We ran rev-vdW-DF2 on MoI adsorbed on Mo(110) (remark: this method missed its lab check; some starts fell apart, so it may be short-lived) and found that its formation energy E_f with respect to solid molybdenum and gaseous HI and H2 is -1.43 eV.
When CH3CHCH surface species on an MoSi2(112) slab (tetragonal, Si-terminated) is calculated with r²SCAN+rVV10//rev-vdW-DF2 (remark: the same calculation in rev-vdW-DF2 missed its lab check), the formation energy relative to CH4(g) and H2(g) is 2.41 eV.
We ran r²SCAN+rVV10//rev-vdW-DF2 on RuCp adsorbed on Ru(0001) precovered with 3.9 CN per nm² (1.02 nm² cell) (remark: the same calculation in rev-vdW-DF2 missed its lab check on clean surfaces) and found that its formation energy E_f with respect to solid ruthenium and gaseous CH4 and H2 is 5.18 eV and its change in adsorption energy relative to the clean surface (positive = weaker binding) is -0.27 eV.
When one F atom replacing one O atom in a-InGaZnO4 at a reduced density of 5.24 g/cm³ (at an O site originally bonded to Ga at 1.87 Å, In at 2.11 Å, In at 2.15 Å, Fermi level at the conduction band minimum, against ½F2 and ½O2) is calculated with hybrid DFT (HSE06) (remark: a learned potential made the glass; not checked against measurements; one site in one model), the defect formation energy, q = +1 is -0.45 eV.